compound  system  theory  remark  segregation energy from the film's middle (negative if favorable) [eV per Ti]
slab model of the monoclinic Hf₀.₅Zr₀.₅O₂ (001) surface (P21/c, free-standing, 6 cation layers)  Hf and Zr in alternate planes, 2×1 cell, bare, doped with 1 Ti for Hf per 53 Å² cell, dopants in the second cation layer at the face with the lower vacuum level before doping  r2SCAN on r2SCAN+rVV10 geometries  the same calculation in r2SCAN+rVV10 missed its lab check  -0.095
slab model of the monoclinic HfO₂ (1̄11) surface (P21/c, free-standing, 6 cation layers)  with 2 H2O taken up on each face, doped with 1 Ti for Hf per 44 Å² cell, dopants in the outermost cation layer  one-shot HSE06 on r2SCAN+rVV10 orbitals and geometries  the same calculation in r2SCAN+rVV10 missed its lab check  -0.119